Relaxed structures from a DFT study of the reaction SiH2Cl* → SiH2* + Cl* (further dissociation; following SiH2Cl2 → SiH2Cl* + Cl*; the grafted Si is bonded to three Co of the surface) on bare Co(0001)

They can include metastable forms and reference structures, such as a clean host or a free molecule. Learned potentials proposed many of the starting structures, and made any amorphous part.

A slab (Cl2Co64H2Si, net moment 114.3 μB), relaxed in r2SCAN+rVV10 with the first 32 atoms held:
69
Lattice="9.8533 0 0 -4.9267 8.5332 0 0 0 22.5" pbc="T T F"
Co 0 1.422 6
Co 2.463 1.422 6
Co 4.927 1.422 6
Co 7.39 1.422 6
Co -1.232 3.555 6
Co 1.232 3.555 6
Co 3.695 3.555 6
Co 6.158 3.555 6
Co -2.463 5.689 6
Co 0 5.689 6
Co 2.463 5.689 6
Co 4.927 5.689 6
Co -3.695 7.822 6
Co -1.232 7.822 6
Co 1.232 7.822 6
Co 3.695 7.822 6
Co 1.232 0.711 8.001
Co 3.695 0.711 8.001
Co 6.158 0.711 8.001
Co 8.622 0.711 8.001
Co 0 2.844 8.001
Co 2.463 2.844 8.001
Co 4.927 2.844 8.001
Co 7.39 2.844 8.001
Co -1.232 4.978 8.001
Co 1.232 4.978 8.001
Co 3.695 4.978 8.001
Co 6.158 4.978 8.001
Co -2.463 7.111 8.001
Co 0 7.111 8.001
Co 2.463 7.111 8.001
Co 4.927 7.111 8.001
Co 7.387 1.432 10.047
Co 3.695 3.558 10.048
Co 4.931 5.697 10.041
Co 1.237 7.826 10.027
Co 0.004 1.421 10.055
Co 2.458 1.422 10.088
Co 4.911 1.415 10.061
Co -1.241 3.565 10.062
Co 1.227 3.563 10.055
Co 6.159 3.559 10.053
Co -2.451 5.708 10.068
Co -0.004 5.676 10.102
Co 2.452 5.693 10.067
Co -3.693 7.828 10.099
Co -1.245 7.826 10.084
Co 3.69 7.828 10.054
Co -0.009 2.84 11.948
Co 1.208 0.723 12.049
Co 6.147 0.712 11.967
Co 8.608 0.716 11.967
Co 4.93 2.835 11.968
Co 7.368 2.833 11.984
Co 2.482 2.867 11.96
Co 3.72 4.98 11.967
Co 6.145 4.985 11.965
Co 0.045 7.147 11.977
Co 2.448 7.129 11.982
Co 4.89 7.096 11.968
Co 3.702 0.717 12.074
Co -1.299 4.945 12.08
Co 1.304 4.933 12.078
Co -2.457 7.125 12.067
H -1.303 4.665 13.669
H 1.316 4.654 13.677
Si 0.016 5.731 13.718
Cl 2.399 0.076 13.916
Cl -0.01 6.163 15.713

A slab (Cl2Co64H2Si, net moment 114.6 μB), relaxed in r2SCAN+rVV10 with the first 32 atoms held:
69
Lattice="9.8533 0 0 -4.9267 8.5332 0 0 0 22.5" pbc="T T F"
Co 0 1.422 6
Co 2.463 1.422 6
Co 4.927 1.422 6
Co 7.39 1.422 6
Co -1.232 3.555 6
Co 1.232 3.555 6
Co 3.695 3.555 6
Co 6.158 3.555 6
Co -2.463 5.689 6
Co 0 5.689 6
Co 2.463 5.689 6
Co 4.927 5.689 6
Co -3.695 7.822 6
Co -1.232 7.822 6
Co 1.232 7.822 6
Co 3.695 7.822 6
Co 1.232 0.711 8.001
Co 3.695 0.711 8.001
Co 6.158 0.711 8.001
Co 8.622 0.711 8.001
Co 0 2.844 8.001
Co 2.463 2.844 8.001
Co 4.927 2.844 8.001
Co 7.39 2.844 8.001
Co -1.232 4.978 8.001
Co 1.232 4.978 8.001
Co 3.695 4.978 8.001
Co 6.158 4.978 8.001
Co -2.463 7.111 8.001
Co 0 7.111 8.001
Co 2.463 7.111 8.001
Co 4.927 7.111 8.001
Co -1.239 3.554 10.035
Co 3.697 3.553 10.042
Co 0.008 1.423 10.066
Co 2.453 1.415 10.057
Co 4.925 1.422 10.056
Co 7.389 1.419 10.052
Co 1.222 3.576 10.071
Co 6.158 3.559 10.056
Co -2.475 5.706 10.052
Co 0.006 5.702 10.103
Co 2.449 5.684 10.07
Co 4.925 5.701 10.062
Co -3.699 7.825 10.113
Co -1.24 7.812 10.077
Co 1.22 7.825 10.062
Co 3.702 7.819 10.06
Co 3.706 0.737 11.963
Co 6.16 0.729 11.986
Co 8.601 0.726 11.964
Co -0.022 2.847 11.962
Co 2.47 2.836 11.952
Co 4.924 2.85 11.977
Co 7.394 2.851 11.979
Co -1.254 4.948 11.986
Co 6.163 4.949 11.97
Co 3.709 4.972 11.956
Co 2.471 7.117 11.951
Co 1.233 0.75 12.054
Co 1.257 4.954 12.078
Co -2.429 7.069 12.056
Co 4.896 7.088 12.056
Co 0.022 7.177 12.08
H 0.163 7.419 13.673
Si -0.47 5.869 13.864
Cl -3.714 7.843 13.886
Cl 1.349 4.921 14.599
H -1.19 6.071 15.143

A slab (Cl2Co64H2Si, net moment 114.7 μB), relaxed in r2SCAN+rVV10 with the first 32 atoms held:
69
Lattice="9.8533 0 0 -4.9267 8.5332 0 0 0 22.5" pbc="T T F"
Co 0 1.422 6
Co 2.463 1.422 6
Co 4.927 1.422 6
Co 7.39 1.422 6
Co -1.232 3.555 6
Co 1.232 3.555 6
Co 3.695 3.555 6
Co 6.158 3.555 6
Co -2.463 5.689 6
Co 0 5.689 6
Co 2.463 5.689 6
Co 4.927 5.689 6
Co -3.695 7.822 6
Co -1.232 7.822 6
Co 1.232 7.822 6
Co 3.695 7.822 6
Co 1.232 0.711 8.001
Co 3.695 0.711 8.001
Co 6.158 0.711 8.001
Co 8.622 0.711 8.001
Co 0 2.844 8.001
Co 2.463 2.844 8.001
Co 4.927 2.844 8.001
Co 7.39 2.844 8.001
Co -1.232 4.978 8.001
Co 1.232 4.978 8.001
Co 3.695 4.978 8.001
Co 6.158 4.978 8.001
Co -2.463 7.111 8.001
Co 0 7.111 8.001
Co 2.463 7.111 8.001
Co 4.927 7.111 8.001
Co 1.221 3.557 10.042
Co 6.16 3.555 10.045
Co -0.007 1.416 10.054
Co 2.464 1.418 10.065
Co 4.912 1.416 10.058
Co 7.384 1.422 10.053
Co -1.236 3.559 10.052
Co 3.691 3.572 10.076
Co -2.468 5.703 10.067
Co -0.007 5.703 10.064
Co 2.477 5.696 10.098
Co 4.911 5.684 10.062
Co -3.688 7.821 10.054
Co -1.236 7.826 10.105
Co 1.225 7.814 10.074
Co 3.677 7.818 10.07
Co 1.203 0.711 11.968
Co 6.172 0.738 11.96
Co 8.631 0.719 11.993
Co -0.003 2.841 11.972
Co 2.448 2.838 11.96
Co 4.941 2.836 11.958
Co 7.386 2.845 11.975
Co -1.241 4.95 11.967
Co 1.208 4.962 11.96
Co 6.165 4.978 11.969
Co 4.939 7.115 11.987
Co 3.686 0.753 12.054
Co 3.703 4.949 12.079
Co -2.515 7.093 12.058
Co 0.011 7.084 12.054
Co 2.417 7.138 12.072
H 2.135 7.151 13.681
Si 3.756 6.794 13.864
Cl -1.255 7.836 13.886
Cl 3.547 4.757 14.602
H 4.035 7.492 15.142

A slab (Cl2Co64H2Si, net moment 114.3 μB), relaxed in r2SCAN+rVV10 with the first 32 atoms held:
69
Lattice="9.8533 0 0 -4.9267 8.5332 0 0 0 22.5" pbc="T T F"
Co 0 1.422 6
Co 2.463 1.422 6
Co 4.927 1.422 6
Co 7.39 1.422 6
Co -1.232 3.556 6
Co 1.232 3.556 6
Co 3.695 3.556 6
Co 6.158 3.556 6
Co -2.463 5.689 6
Co 0 5.689 6
Co 2.463 5.689 6
Co 4.927 5.689 6
Co -3.695 7.822 6
Co -1.232 7.822 6
Co 1.232 7.822 6
Co 3.695 7.822 6
Co 1.232 0.711 8.001
Co 3.695 0.711 8.001
Co 6.158 0.711 8.001
Co 8.622 0.711 8.001
Co 0 2.844 8.001
Co 2.463 2.844 8.001
Co 4.927 2.844 8.001
Co 7.39 2.844 8.001
Co -1.232 4.978 8.001
Co 1.232 4.978 8.001
Co 3.695 4.978 8.001
Co 6.158 4.978 8.001
Co -2.463 7.111 8.001
Co 0 7.111 8.001
Co 2.463 7.111 8.001
Co 4.927 7.111 8.001
Co 1.231 3.555 10.047
Co 6.155 3.551 10.029
Co 4.913 5.71 10.047
Co -0.015 1.414 10.058
Co 2.458 1.422 10.056
Co 4.924 1.42 10.05
Co 7.395 1.422 10.072
Co -1.241 3.571 10.062
Co 3.695 3.56 10.055
Co -2.455 5.698 10.106
Co -0.013 5.685 10.064
Co 2.458 5.703 10.063
Co -3.703 7.81 10.076
Co -1.243 7.825 10.055
Co 1.237 7.821 10.064
Co 3.689 7.826 10.113
Co -0.001 7.116 11.95
Co 1.241 0.742 11.962
Co 3.696 0.73 11.979
Co 6.134 0.732 11.966
Co 0.008 2.836 11.96
Co 2.458 2.852 11.977
Co 4.928 2.852 11.977
Co 7.369 2.86 11.97
Co 6.109 4.945 11.973
Co 1.246 4.97 11.968
Co 3.691 4.952 11.965
Co 8.619 0.757 12.055
Co -1.17 4.941 12.091
Co 2.427 7.092 12.056
Co 4.957 7.069 12.061
Co -2.452 7.188 12.075
H -0.989 5.061 13.701
Si -2.566 5.65 13.719
H -2.284 7.318 13.676
Cl 3.683 7.842 13.884
Cl -2.948 5.467 15.718

A slab (Cl2Co64H2Si, net moment 114.6 μB), relaxed in r2SCAN+rVV10 with the first 32 atoms held:
69
Lattice="9.8533 0 0 -4.9267 8.5332 0 0 0 22.5" pbc="T T F"
Co 0 1.422 6
Co 2.463 1.422 6
Co 4.927 1.422 6
Co 7.39 1.422 6
Co -1.232 3.556 6
Co 1.232 3.556 6
Co 3.695 3.556 6
Co 6.158 3.556 6
Co -2.463 5.689 6
Co 0 5.689 6
Co 2.463 5.689 6
Co 4.927 5.689 6
Co -3.695 7.822 6
Co -1.232 7.822 6
Co 1.232 7.822 6
Co 3.695 7.822 6
Co 1.232 0.711 8.001
Co 3.695 0.711 8.001
Co 6.158 0.711 8.001
Co 8.622 0.711 8.001
Co 0 2.844 8.001
Co 2.463 2.844 8.001
Co 4.927 2.844 8.001
Co 7.39 2.844 8.001
Co -1.232 4.978 8.001
Co 1.232 4.978 8.001
Co 3.695 4.978 8.001
Co 6.158 4.978 8.001
Co -2.463 7.111 8.001
Co 0 7.111 8.001
Co 2.463 7.111 8.001
Co 4.927 7.111 8.001
Co 7.381 1.394 10.042
Co 1.232 3.548 10.038
Co 3.692 3.549 10.041
Co 6.16 3.554 10.045
Co 4.911 5.701 10.036
Co -0.012 1.423 10.068
Co 2.467 1.414 10.058
Co 4.912 1.419 10.099
Co -1.236 3.564 10.064
Co -2.447 5.683 10.068
Co -0.012 5.697 10.07
Co 2.451 5.695 10.06
Co -3.705 7.821 10.051
Co -1.23 7.836 10.09
Co 1.228 7.813 10.092
Co 3.688 7.822 10.088
Co 3.696 4.952 11.946
Co 1.232 0.743 11.974
Co 6.142 0.731 12.011
Co 8.621 0.747 12.029
Co 0.006 2.846 11.997
Co 2.476 2.849 11.959
Co 7.386 2.789 11.977
Co 4.944 2.891 12.001
Co 1.232 4.968 11.985
Co 6.137 5.005 11.972
Co -2.491 7.063 11.991
Co 2.458 7.058 12.044
Co 4.952 7.082 12.031
Co 3.689 0.709 12.127
Co -1.241 4.973 12.096
Co 0.001 7.098 12.058
H 0.031 4.316 13.007
H -2.575 8.505 12.962
Si 7.152 4.144 13.758
Cl 3.722 7.828 13.862
Cl 0.145 8.523 13.921

A slab (Cl2Co64H2Si, net moment 114.5 μB), relaxed in r2SCAN+rVV10 with the first 32 atoms held:
69
Lattice="9.8533 0 0 -4.9267 8.5332 0 0 0 22.5" pbc="T T F"
Co 0 1.422 6
Co 2.463 1.422 6
Co 4.927 1.422 6
Co 7.39 1.422 6
Co -1.232 3.556 6
Co 1.232 3.556 6
Co 3.695 3.556 6
Co 6.158 3.556 6
Co -2.463 5.689 6
Co 0 5.689 6
Co 2.463 5.689 6
Co 4.927 5.689 6
Co -3.695 7.822 6
Co -1.232 7.822 6
Co 1.232 7.822 6
Co 3.695 7.822 6
Co 1.232 0.711 8.001
Co 3.695 0.711 8.001
Co 6.158 0.711 8.001
Co 8.622 0.711 8.001
Co 0 2.844 8.001
Co 2.463 2.844 8.001
Co 4.927 2.844 8.001
Co 7.39 2.844 8.001
Co -1.232 4.978 8.001
Co 1.232 4.978 8.001
Co 3.695 4.978 8.001
Co 6.158 4.978 8.001
Co -2.463 7.111 8.001
Co 0 7.111 8.001
Co 2.463 7.111 8.001
Co 4.927 7.111 8.001
Co 2.463 1.423 10.048
Co 1.236 3.56 10.038
Co 1.256 7.832 10.033
Co -0.003 1.42 10.065
Co 4.918 1.427 10.065
Co 7.397 1.435 10.071
Co -1.244 3.561 10.072
Co 3.702 3.555 10.052
Co 6.151 3.555 10.085
Co -2.458 5.686 10.1
Co -0.012 5.688 10.062
Co 2.46 5.695 10.067
Co 4.933 5.69 10.071
Co -3.7 7.821 10.062
Co -1.235 7.813 10.057
Co 3.699 7.825 10.08
Co 6.14 0.706 11.943
Co 3.676 4.968 11.948
Co 1.243 0.734 11.977
Co 3.69 0.703 12.017
Co 8.631 0.756 12.034
Co 0.008 2.839 11.979
Co 2.46 2.847 11.954
Co 4.887 2.822 12.033
Co 7.418 2.829 12.047
Co 1.235 4.965 12.008
Co 0.062 7.144 11.966
Co 2.439 7.098 12.033
Co 4.962 7.085 12.036
Co -1.205 5.002 12.075
Co 6.165 5.012 12.061
Co -2.458 7.107 12.065
H -0.06 4.194 13.012
H -2.567 8.485 13.012
Si -1.082 6.552 13.797
Cl 6.106 3.498 13.878
Cl 3.702 7.838 13.86

A slab (Cl2Co64H2Si, net moment 114.6 μB), relaxed in r2SCAN+rVV10 with the first 32 atoms held:
69
Lattice="9.8533 0 0 -4.9267 8.5332 0 0 0 22.5" pbc="T T F"
Co 0 1.422 6
Co 2.463 1.422 6
Co 4.927 1.422 6
Co 7.39 1.422 6
Co -1.232 3.556 6
Co 1.232 3.556 6
Co 3.695 3.556 6
Co 6.158 3.556 6
Co -2.463 5.689 6
Co 0 5.689 6
Co 2.463 5.689 6
Co 4.927 5.689 6
Co -3.695 7.822 6
Co -1.232 7.822 6
Co 1.232 7.822 6
Co 3.695 7.822 6
Co 1.232 0.711 8.001
Co 3.695 0.711 8.001
Co 6.158 0.711 8.001
Co 8.622 0.711 8.001
Co 0 2.844 8.001
Co 2.463 2.844 8.001
Co 4.927 2.844 8.001
Co 7.39 2.844 8.001
Co -1.232 4.978 8.001
Co 1.232 4.978 8.001
Co 3.695 4.978 8.001
Co 6.158 4.978 8.001
Co -2.463 7.111 8.001
Co 0 7.111 8.001
Co 2.463 7.111 8.001
Co 4.927 7.111 8.001
Co 6.163 3.549 10.046
Co 1.236 3.553 10.038
Co 3.695 3.553 10.033
Co 2.456 5.703 10.046
Co 4.92 5.706 10.025
Co 0.002 1.413 10.067
Co 2.455 1.417 10.064
Co 4.924 1.414 10.055
Co 7.383 1.409 10.079
Co -1.244 3.554 10.061
Co -2.452 5.695 10.101
Co 0 5.687 10.056
Co -3.683 7.821 10.111
Co -1.252 7.822 10.064
Co 1.227 7.824 10.08
Co 3.698 7.823 10.091
Co 3.692 4.984 11.937
Co 3.714 0.732 11.989
Co 6.156 0.721 12.039
Co 8.6 0.739 12.018
Co 1.211 0.758 12.042
Co 2.48 2.845 11.951
Co 0.008 2.85 11.981
Co 4.922 2.856 11.973
Co 7.374 2.857 12.02
Co 1.251 4.984 11.981
Co 6.123 4.971 11.96
Co -0.013 7.086 11.984
Co 2.452 7.102 12.041
Co 4.926 7.066 12.019
Co -1.199 4.951 12.084
Co -2.422 7.072 12.205
H 0.07 4.301 13.001
H -1.088 7.877 13.05
Si 7.246 4.386 13.78
Cl -3.884 7.952 13.911
Cl 2.438 8.514 13.887

A slab (Cl2Co64H2Si, net moment 115 μB), relaxed in r2SCAN+rVV10 with the first 32 atoms held:
69
Lattice="9.8533 0 0 -4.9267 8.5332 0 0 0 22.5" pbc="T T F"
Co 0 1.422 6
Co 2.463 1.422 6
Co 4.927 1.422 6
Co 7.39 1.422 6
Co -1.232 3.556 6
Co 1.232 3.556 6
Co 3.695 3.556 6
Co 6.158 3.556 6
Co -2.463 5.689 6
Co 0 5.689 6
Co 2.463 5.689 6
Co 4.927 5.689 6
Co -3.695 7.822 6
Co -1.232 7.822 6
Co 1.232 7.822 6
Co 3.695 7.822 6
Co 1.232 0.711 8.001
Co 3.695 0.711 8.001
Co 6.158 0.711 8.001
Co 8.622 0.711 8.001
Co 0 2.844 8.001
Co 2.463 2.844 8.001
Co 4.927 2.844 8.001
Co 7.39 2.844 8.001
Co -1.232 4.978 8.001
Co 1.232 4.978 8.001
Co 3.695 4.978 8.001
Co 6.158 4.978 8.001
Co -2.463 7.111 8.001
Co 0 7.111 8.001
Co 2.463 7.111 8.001
Co 4.927 7.111 8.001
Co 2.465 1.42 10.044
Co 4.936 1.417 10.047
Co 3.699 3.56 10.043
Co 6.159 3.551 10.019
Co -1.237 7.82 10.04
Co -0.002 1.432 10.062
Co 7.411 1.416 10.055
Co -1.23 3.568 10.097
Co 1.231 3.555 10.078
Co -2.452 5.705 10.076
Co -0.004 5.679 10.088
Co 2.455 5.685 10.066
Co 4.919 5.711 10.062
Co -3.71 7.807 10.092
Co 1.247 7.813 10.052
Co 3.7 7.82 10.114
Co 0.009 7.138 11.942
Co 1.241 0.733 11.958
Co 3.705 0.736 11.97
Co 6.147 0.721 11.955
Co 8.629 0.744 12.04
Co 0.004 2.84 12.042
Co 2.493 2.833 11.959
Co 4.931 2.846 11.965
Co 7.354 2.826 11.954
Co 6.158 4.91 11.96
Co 1.238 4.981 12.04
Co 3.697 4.957 11.962
Co 2.438 7.088 12.039
Co -1.25 4.952 12.11
Co -2.388 7.181 12.058
Co 4.973 7.069 12.156
H -2.013 7.246 13.606
Si -3.335 6.139 13.736
Cl 0.094 4.233 13.923
Cl 3.554 7.903 13.907
H -3.39 6.116 15.22

A slab (Cl2Co64H2Si, net moment 114.3 μB), relaxed in r2SCAN+rVV10 with the first 32 atoms held:
69
Lattice="9.8533 0 0 -4.9267 8.5332 0 0 0 22.5" pbc="T T F"
Co 0 1.422 6
Co 2.463 1.422 6
Co 4.927 1.422 6
Co 7.39 1.422 6
Co -1.232 3.556 6
Co 1.232 3.556 6
Co 3.695 3.556 6
Co 6.158 3.556 6
Co -2.463 5.689 6
Co 0 5.689 6
Co 2.463 5.689 6
Co 4.927 5.689 6
Co -3.695 7.822 6
Co -1.232 7.822 6
Co 1.232 7.822 6
Co 3.695 7.822 6
Co 1.232 0.711 8.001
Co 3.695 0.711 8.001
Co 6.158 0.711 8.001
Co 8.622 0.711 8.001
Co 0 2.844 8.001
Co 2.463 2.844 8.001
Co 4.927 2.844 8.001
Co 7.39 2.844 8.001
Co -1.232 4.978 8.001
Co 1.232 4.978 8.001
Co 3.695 4.978 8.001
Co 6.158 4.978 8.001
Co -2.463 7.111 8.001
Co 0 7.111 8.001
Co 2.463 7.111 8.001
Co 4.927 7.111 8.001
Co 4.922 1.411 10.037
Co 7.386 1.418 10.043
Co 1.227 3.554 10.037
Co 3.696 3.567 10.033
Co 4.913 5.698 10.038
Co -0.006 1.414 10.064
Co 2.466 1.419 10.072
Co -1.238 3.576 10.059
Co 6.158 3.558 10.05
Co -2.439 5.704 10.055
Co -0.001 5.688 10.061
Co 2.457 5.697 10.081
Co -3.699 7.811 10.106
Co -1.241 7.828 10.091
Co 1.233 7.816 10.067
Co 3.688 7.826 10.082
Co 2.463 2.879 11.945
Co 1.236 0.74 12.004
Co 6.129 0.736 11.956
Co 8.614 0.751 12.031
Co -0.007 2.835 11.976
Co 4.896 2.823 11.984
Co 7.41 2.819 11.988
Co 3.711 4.947 11.973
Co 1.242 4.965 11.999
Co 6.167 5.039 11.959
Co 0.03 7.107 11.978
Co 2.424 7.09 12.035
Co 4.924 7.067 12.032
Co 3.702 0.73 12.054
Co -1.252 4.96 12.093
Co -2.461 7.131 12.117
H 0.02 4.217 12.977
H -1.181 6.376 12.991
Si 6.129 3.618 13.7
Cl 2.375 0.187 13.917
Cl 3.66 7.816 13.859

A slab (Cl2Co64H2Si, net moment 114.3 μB), relaxed in r2SCAN+rVV10 with the first 32 atoms held:
69
Lattice="9.8533 0 0 -4.9267 8.5332 0 0 0 22.5" pbc="T T F"
Co 0 1.422 6
Co 2.463 1.422 6
Co 4.927 1.422 6
Co 7.39 1.422 6
Co -1.232 3.556 6
Co 1.232 3.556 6
Co 3.695 3.556 6
Co 6.158 3.556 6
Co -2.463 5.689 6
Co 0 5.689 6
Co 2.463 5.689 6
Co 4.927 5.689 6
Co -3.695 7.822 6
Co -1.232 7.822 6
Co 1.232 7.822 6
Co 3.695 7.822 6
Co 1.232 0.711 8.001
Co 3.695 0.711 8.001
Co 6.158 0.711 8.001
Co 8.622 0.711 8.001
Co 0 2.844 8.001
Co 2.463 2.844 8.001
Co 4.927 2.844 8.001
Co 7.39 2.844 8.001
Co -1.232 4.978 8.001
Co 1.232 4.978 8.001
Co 3.695 4.978 8.001
Co 6.158 4.978 8.001
Co -2.463 7.111 8.001
Co 0 7.111 8.001
Co 2.463 7.111 8.001
Co 4.927 7.111 8.001
Co 7.377 1.403 10.047
Co 1.229 3.548 10.039
Co 6.154 3.548 10.048
Co -1.231 3.565 10.047
Co 3.692 3.561 10.034
Co -2.443 5.687 10.04
Co 4.905 5.696 10.037
Co -0.018 1.423 10.072
Co 2.473 1.414 10.056
Co 4.922 1.411 10.093
Co -0.003 5.698 10.068
Co 2.451 5.693 10.075
Co -3.708 7.818 10.05
Co -1.225 7.832 10.093
Co 1.23 7.811 10.1
Co 3.687 7.825 10.088
Co 6.158 5.035 11.942
Co 1.232 0.744 11.975
Co 6.139 0.733 12.02
Co 8.62 0.749 12.037
Co 0.003 2.837 11.997
Co 2.471 2.842 11.959
Co 7.41 2.813 11.98
Co 4.89 2.861 12.003
Co 3.702 4.941 11.966
Co -1.255 4.969 12.018
Co 1.233 4.959 11.991
Co -2.494 7.075 11.972
Co 2.463 7.059 12.043
Co 4.95 7.085 12.036
Co 3.684 0.703 12.147
Co 0.003 7.095 12.054
H 0.009 4.271 12.973
H -2.585 8.497 12.97
Si 6.201 3.692 13.701
Cl 3.711 7.826 13.866
Cl 0.139 8.454 13.93

A slab (Cl2Co64H2Si, net moment 114.6 μB), relaxed in r2SCAN+rVV10 with the first 32 atoms held:
69
Lattice="9.8533 0 0 -4.9267 8.5332 0 0 0 22.5" pbc="T T F"
Co 0 1.422 6
Co 2.463 1.422 6
Co 4.927 1.422 6
Co 7.39 1.422 6
Co -1.232 3.556 6
Co 1.232 3.556 6
Co 3.695 3.556 6
Co 6.158 3.556 6
Co -2.463 5.689 6
Co 0 5.689 6
Co 2.463 5.689 6
Co 4.927 5.689 6
Co -3.695 7.822 6
Co -1.232 7.822 6
Co 1.232 7.822 6
Co 3.695 7.822 6
Co 1.232 0.711 8.001
Co 3.695 0.711 8.001
Co 6.158 0.711 8.001
Co 8.622 0.711 8.001
Co 0 2.844 8.001
Co 2.463 2.844 8.001
Co 4.927 2.844 8.001
Co 7.39 2.844 8.001
Co -1.232 4.978 8.001
Co 1.232 4.978 8.001
Co 3.695 4.978 8.001
Co 6.158 4.978 8.001
Co -2.463 7.111 8.001
Co 0 7.111 8.001
Co 2.463 7.111 8.001
Co 4.927 7.111 8.001
Co 2.466 1.421 10.042
Co -1.233 3.563 10.036
Co 1.234 3.555 10.039
Co 1.249 7.82 10.044
Co -0.005 1.418 10.069
Co 4.915 1.432 10.057
Co 7.395 1.42 10.061
Co 3.701 3.558 10.079
Co 6.152 3.557 10.082
Co -2.466 5.691 10.086
Co -0.019 5.688 10.065
Co 2.474 5.689 10.066
Co 4.921 5.693 10.093
Co -3.7 7.818 10.06
Co -1.23 7.813 10.067
Co 3.696 7.827 10.089
Co 6.128 0.719 11.943
Co 2.422 2.844 11.948
Co 1.249 0.736 11.979
Co 3.699 0.708 12.009
Co 8.623 0.744 12.045
Co 0.004 2.848 11.982
Co 4.942 2.833 12.048
Co 7.413 2.828 11.983
Co 1.232 4.99 11.969
Co 3.685 4.951 12.031
Co 0.051 7.111 11.999
Co 2.437 7.098 12.042
Co 4.969 7.125 12.032
Co -1.246 4.962 12.065
Co 6.151 4.992 12.053
Co -2.45 7.114 12.064
H -1.208 3.568 13.034
H -2.548 8.503 13.01
Si -1.129 6.406 13.803
Cl 4.888 4.232 13.9
Cl 3.702 7.832 13.874
